formula & symmetry & system & theory & remark & result & measured \\
\hline
Ga$_2$S$_3$ & R-3 & (11-20)-oriented surface, 12.4 Å film & r2SCAN+rVV10 & doubtful: the cells may differ in a second way, such as a distortion that only some of them made, so their differences needn't come from the stated change & ionization potential 6.63 eV & - \\
SnSiS4 & P-4m2 & - & PBE+D3(BJ) & - & lattice constant a 3.535 Å; lattice constant c 11.01 Å; density 3.319 g/cm³; mean distance to the nearest neighbour 2.295 Å; mean distance from Sn to its 4 nearest neighbours 2.394 Å & - \\
2H-SnS$_2$ & - & sheet, 2 layers & HSE06@PBE & - & electron affinity 4.99 eV & SnS2 (P-3m1): electron affinity = 4.2 eV \\
GaAl$_3$Te$_2$Se$_2$ & P3m1 & - & PBE+D3(BJ) & - & volume 27.4 Å³/atom & - \\
BiSnSbTe$_4$ & R3m & - & LDA & doubtful: the gap is so narrow that the bands may be inverted & electron effective mass 0.10 m_e & - \\
CaTe & - & (110) film, about 9 Å thick & HSE06 & - & calculated band gap 2.45 eV & - \\
ZnHgF$_4$ & Cmmm & (100)-oriented surface, 10.5 Å film & LDA & - & ionization potential 7.94 eV & - \\
InP & - & (110) film, about 8 Å thick, with Bi for the outermost P & r2SCAN+D3(BJ) & - & electron affinity 3.39 eV & - \\
BN & - & germanium at the boron position (GeB) in a sheet, 1 in 16 & PBEsol & doubtful & electron affinity 4.24 eV & - \\
hcp Al & P6$_3$/mmc & (11-20)-oriented surface, 9.9 Å film & PBE & - & work function 4.06 eV & Al (fcc, Fm-3m): work function = 4.08 eV \\
Ni$_2$CoFe$_2$ & Imm2 & - & EAM (force field) & - & volume 11.2 Å³/atom & - \\
PtCoMo$_2$Si$_8$ & P2/m & - & LDA & - & density 6.371 g/cm³; mean distance to the nearest neighbour 2.356 Å; lattice constant a 6.466 Å; lattice constant b 3.676 Å; lattice constant c 7.685 Å; β of the conventional cell 106.9 ° & - \\
ThTe2I2 & C2/m & sheet, 2 layers & HSE06 & - & calculated smallest direct gap 1.868 eV & - \\
β-Si$_3$N$_4$ & P6$_3$/m & carbon at the nitrogen position (CN) (site 1 of 2), 1 in 16 & vdW-DF-cx & doubtful: it includes the strain energy of another functional's geometry & substitution energy 4.03 eV & - \\
hexagonal La$_2$O$_3$ & - & (11-20)-oriented surface, 3.9 Å film & HSE06@PBE & - & calculated band gap 4.06 eV & bulk La2O3 (P-3m1): band gap = 6.0 eV (approximate) \\
otavite (CdCO$_3$) & R-3c & neutral oxygen vacancy (VO), 30-atom cell, from the pure elements & MACE-MPA-0+D3(BJ) (machine-learned potential) & - & formation energy 4.91 eV & - \\
Si5C & C2/m & Mg substituting for Si (site 1 of 5), 1 in 20 & r2SCAN & doubtful: it includes the strain energy of another functional's geometry & substitution energy 1.70 eV & - \\
MoNbS$_2$Se$_2$ & P-6m2 & arsenic at the selenium position (AsSe), 1 in 8 & GFN1-xTB (tight binding) & - & density of states within about 0.4 eV of the Fermi level 0.618 states/eV per atom & - \\
ZrCoH3 & Cmcm & (100) surface, 7.1 Å film & PBE & - & surface energy 1.72 J/m2 & - \\
YLaO$_3$ & P3m1 & neutral yttrium vacancy (VY), 30-atom cell & PBE & - & net spin moment of the cell 3 μB; largest spin moment on one atom 0.575 μB & - \\
Al$_4$NiCo$_2$Ir & P4/mmm & palladium at the nickel position (PdNi), 1 in 4 & PBEsol & - & lattice constant a 2.909 Å; lattice constant c 11.45 Å; mean distance from the doped site to its 14 nearest neighbours 2.690 Å; change in volume per atom 1.279 % & - \\
AlScGa$_4$As$_6$ & Cm & - & PBE & - & lattice constant a 15.27 Å; lattice constant b 4.100 Å; lattice constant c 9.856 Å & - \\
monoclinic HfO$_2$ & - & (010)-oriented surface, 10.3 Å film & PBEsol & - & mean distance to the nearest neighbour 2.025 Å; distance between the film's outermost nuclei 9.339 Å; shortest distance between two atoms 1.911 Å & - \\
Zn3CdAs8 & C222 & neutral Zn vacancy (site 2 of 2), 24-atom cell & r2SCAN & - & mean outward shift of the defect site's first shell of neighbours 0.073 Å; largest shift of a host atom 0.125 Å & - \\